Simulation summary

r2SCAN+U+rVV10 run on Cs3Mo2Br9 (P6_3/mmc, no. 194) finished: maximum sphere-projected spin moment = 2.23 μB, energy change from the most favourable altermagnetic order to the most favourable competing order = -2.7 meV per magnetic atom
r2SCAN run on MoCr3N (Pm-3m, no. 221) finished: d_NN(Cr–N) = 1.94 Å, d_NN(Mo–Cr) = 2.74 Å
r2SCAN+rVV10 run on BiPuCl6 (R-3, no. 148) finished: d_NN(Bi–Cl) = 2.72 Å, d_NN(Pu–Cl) = 2.72 Å
r2SCAN+U run on NaMgCrCl6 (P-31c, no. 163) finished: VB effective density of states at room temperature = 5.3e+20 cm^-3, energy offset ΔE to the next same-spin valence band = 0.00 eV, energy spacing ΔE between the α- and β-spin valence-band tops = 0.29 eV
r2SCAN run on PaPuV2O8 (P1, no. 1) finished: volume = 11.7 Å^3/atom
r2SCAN+rVV10 run on K2EuSiSe5 (P2_1/c, no. 14) finished: n(K 3p) per atom summed over filled states = 6.0, band center ε_3p − E_VBM of occupied K states = -15.40 eV, n(Eu 5d) per atom summed over filled states = 1.4, n(Eu 4f) per atom summed over filled states = 6.9, band center ε_4f − E_VBM of occupied Eu states = -0.10 eV, n(Si 3p) per atom summed over filled states = 2.3
r2SCAN run on Ca2MgZn4Al3 (P-4m2) finished: d_NN(Zn–Al) = 2.49 Å, d_NN(Mg–Zn) = 2.65 Å, d_NN(Ca–Al) = 3.25 Å
r2SCAN+rVV10 run on C16H10I2O2 (C2/c, no. 15) finished: magnitude of C_Q(I) = 1934 MHz, maximum iodine nuclear quadrupole resonance (NQR) frequency = 579 MHz
r2SCAN run on AgGaGeS4 (I-4, no. 82) finished: 11 component of the elastic stiffness tensor in Voigt notation = 59.4 GPa, 12 component of the elastic stiffness tensor in Voigt notation = 21.8 GPa, 13 component of the elastic stiffness tensor in Voigt notation = 36.5 GPa, 33 component of the elastic stiffness tensor in Voigt notation = 56.5 GPa, 44 component of the elastic stiffness tensor in Voigt notation = 27.2 GPa, 66 component of the elastic stiffness tensor in Voigt notation = 22.7 GPa
r2SCAN+rVV10 run on C11H10ClCuN3O2 (P-1, no. 2) finished: n(Cu 3d) per atom summed over filled states = 9.3, band center ε_3d − E_VBM of occupied Cu states = -2.35 eV, n(C 2p) per atom summed over filled states = 2.6, band center ε_2p − E_VBM of occupied C states = -5.36 eV, n(O 2p) per atom summed over filled states = 4.7, band center ε_2p − E_VBM of occupied O states = -4.17 eV
r2SCAN run on IrZnGa2 (Cmcm, no. 63) finished: optical reflectivity R at 450 nm = 42 %, optical reflectivity R at 550 nm = 47 %, optical reflectivity R at 633 nm = 54 %, optical reflectivity R at 650 nm = 55 %
r2SCAN run on CaNi2Ga2 (P4/nmm) finished: unscreened free-carrier plasma energy ħω_p = 4.76 eV, minimum Drude plasma frequency over polarization directions = 3.74 eV, first (lowest) plasmon energy = 13.52 eV, plasmonic figure of merit −ε′/ε″ at 633 nm = 0.70, solar absorptivity of the opaque material = 31 %, luminous transmittance of a 10 nm thick film = 32 %
r2SCAN run on Pt2AuZn2 (P4/mbm, no. 127) finished: real part of the dielectric function at 633 nm = -8.2, Im(ε) at 633 nm = 14
r2SCAN run on BaCaRu2O8 (R-3) finished: modulus of rigidity (G) = 19.8 GPa, Young modulus = 52.1 GPa, Poisson ratio (ν) = 0.32, ρ = 4.55 g/cc, hydrostatic bulk modulus = 46.8 GPa, universal anisotropy = 1.8
r2SCAN run on Sr3In2Ge2 (Immm, no. 71) finished: optical reflectivity R at 450 nm = 48 %, optical reflectivity R at 550 nm = 45 %, optical reflectivity R at 633 nm = 41 %, optical reflectivity R at 650 nm = 41 %
r2SCAN run on TiPd6In5 (Cmmm, no. 65) finished: orbital-resolved DOS at E_F for Ti 3d (eV⁻¹ per Ti atom) = 1.53, orbital-resolved DOS at E_F for Pd 4d (eV⁻¹ per Pd atom) = 0.20, orbital-resolved DOS at E_F for In 5s (eV⁻¹ per In atom) = 0.070, orbital-resolved DOS at E_F for In 5p (eV⁻¹ per In atom) = 0.27